According to r2SCAN+rVV10, monoclinic rubidium molybdate has a rigidity modulus of 10 GPa and a modulus of elasticity of 28 GPa. According to r2SCAN, β-HfB2O5 has a rigidity modulus of 147 GPa and a modulus of elasticity of 367 GPa. According to r2SCAN+U, VZn2O4 (space group Imma) has a rigidity modulus of 63 GPa and a modulus of elasticity of 168 GPa. According to r2SCAN+U, La3SmCr4O12 (space group Pm) has a rigidity modulus of 100 GPa and a modulus of elasticity of 255 GPa. At the r2SCAN level, BaO3 (space group Aea2) shows a rigidity modulus of 18 GPa and a modulus of elasticity of 49 GPa. At the r2SCAN level, Fe4Mn (space group Fmmm) shows a rigidity modulus of 47 GPa and a modulus of elasticity of 123 GPa. At the r2SCAN+rVV10 level, AuSb3 (space group R-3m) shows a rigidity modulus of 31 GPa and a modulus of elasticity of 83 GPa. At the r2SCAN level, gallium niobate (GaNbO4) (space group C2/m) shows a rigidity modulus of 67 GPa and a modulus of elasticity of 180 GPa. At the r2SCAN+U level, BaFe(SO4)2 (space group P-1) shows a rigidity modulus of 29 GPa and a modulus of elasticity of 71 GPa. At the r2SCAN+rVV10 level, Hg2CaSe2S (space group Cmc21) shows a rigidity modulus of 7 GPa and a modulus of elasticity of 20 GPa. At the r2SCAN+rVV10 level, CaSr8Ba4 (space group R-3m) shows a rigidity modulus of 7 GPa and a modulus of elasticity of 18 GPa. According to r2SCAN+U, Fe5Cu2Li5O12 (space group C2) has a rigidity modulus of 77 GPa and a modulus of elasticity of 195 GPa.